Calculated properties

Compound	Symmetry	Functional	Result
Zn₃Mg₂Ba₃	Cmcm	DFT (r2SCAN)	states at the Fermi level 0.63 per eV per atom
Ba₂Te₃	P1̄	r²SCAN+rVV10	elastic constant (C45) -1.1 GPa; elastic constant (C46) -2.7 GPa; elastic constant (C56) -1.0 GPa
Rh₇Sc₃As₄	C2/m	DFT (r2SCAN)	absorption of a small sphere in water (400 to 700 nm) 13 μm²/μm³; absorption of a small sphere in water (700 to 1350 nm) 4.6 μm²/μm³
Cu2ZnSI2	Cmc21	r²SCAN+rVV10	electrons per atom (filled shells, I 5p) 5.5; band centre from the valence band top (filled shells, I 5p) -3.90 eV
Sc₅P₃	P6₃/mcm	DFT (r2SCAN)	bulk modulus 105 GPa
Ga₄Zn₄Sr₃	Immm	DFT (r2SCAN)	plasma frequency 4.62 eV; rms Fermi velocity 6.51 ×10⁵ m/s; resistivity times mean free path 15.4 ×10⁻¹⁶ Ω m²; lowest plasma frequency 3.80 eV; highest plasma frequency 5.33 eV; resistivity times mean free path along best axis 11.3 ×10⁻¹⁶ Ω m²
Mg₁₅Sc	P6̄m2	DFT (r2SCAN)	interband ε2 (3 eV) 4.6; interband ε2 (5 eV) 0.88
beta-CuAgPO₄	-	r²SCAN shifted to the HSE06 gap	refractive index at long wavelengths 1.89; electronic permittivity 3.57; refractive index at 589 nm 1.96; birefringence at long wavelengths 0.050; birefringence at 589 nm 0.069; Abbe number 12